Compound; Method; Shortest film–substrate distance [Å]; Interfacial dipole shift [eV]
zirconium digermanide (010) [Cmcm] deposited on silver zinc tin sulfide (001) [I-42m]; r2SCAN+rVV10; 2.53; -0.43
dirhodium phosphide (110) [Fm-3m] deposited on Sr3As4 (010) [Fdd2]; r2SCAN+rVV10; 2.39; 1.55
chromium dioxide (100) [P4_2/mnm] deposited on HZO (110) [P-1] [baddeleyite (110)]; r2SCAN+rVV10; 1.84; 1.10
I4/mmm WSi2(101) on P21/c Ba2TiO4(010); r2SCAN+rVV10; 1.67; 2.48
zirconium monogermanide (110) [Pnma] deposited on zinc pyrovanadate (021) [C2/m]; r2SCAN+rVV10; 2.02; -1.65
YPd3 (110) [Pm-3m] deposited on InGaAs2 (100) [P-4m2] [zincblende (110)]; r2SCAN+rVV10; 2.40; -0.26
P63/mmc MnSb(10-11) on P-421m BaS3(100); r2SCAN+rVV10; 2.30; -0.81
Pm (0001) [P6_3/mmc] deposited on ScAl3N4 (010) [Cm] [wurtzite (11-20)]; r2SCAN+rVV10; 2.26; 0.27
indium (110) [I4/mmm] deposited on magnesium hydride (100) [P4_2/mnm]; r2SCAN+rVV10; 2.14; 0.25
Pd13Te3 (111) [Fd-3m] deposited on beryllium oxide (10-10) [P6_3mc]; r2SCAN+rVV10; 2.25; 0.29
zinc diphosphide (001) [P4_32_12] deposited on silica (001) [P4_12_12]; r2SCAN+rVV10; 1.95; -2.21
Pnma Fe3C(010) on R-3c Fe2O3(0001); r2SCAN+rVV10; 1.93; 0.61
Pm-3m ZrRu(100) on Ia-3 Lu2O3(100); r2SCAN+rVV10; 2.07; 2.08
CuAl (11-2) [C2/m] deposited on hafnium silicate (101) [I4_1/amd]; r2SCAN+rVV10; 1.80; 1.86
zirconium disilicide (010) [Cmcm] deposited on bismuth germanate (100) [I-43d]; r2SCAN+rVV10; 2.00; -0.11
pentamolybdenum trisilicide (101) [I4/mcm] deposited on ZnPdF6 (01-12) [R-3]; r2SCAN+rVV10; 1.64; -3.34